First-principles data

r²SCAN shifted to the HSE06 gap predicts that NaAlOS (Pmc21, orthorhombic) has a refractive index at 589 nm (along a) of 1.90, a refractive index at 589 nm (along b) of 1.80 and a refractive index at 589 nm (along c) of 1.76.

r²SCAN+rVV10 shifted to the HSE06 gap predicts that Tl4Tb3TmS8 (R-3m, rhombohedral) has a refractive index at 589 nm (across c) of 2.73 and a refractive index at 589 nm (along c) of 2.83.

r²SCAN shifted to the HSE06 gap gives Tb2O3 (C2/m) a refractive index at 589 nm (at 12° from a) of 1.97, a refractive index at 589 nm (at 22° from c) of 2.01 and a refractive index at 589 nm (along b) of 2.02. As measured, Tb2O3 (Ia-3) has a refractive index of 1.94 (ceramic).

r²SCAN+rVV10 shifted to the HSE06 gap predicts that C5H8AgBrN2 (C2/c) has a refractive index at 589 nm (perpendicular to the bc plane) of 1.75, a refractive index at 589 nm (along b) of 1.76 and a refractive index at 589 nm (along c) of 1.83.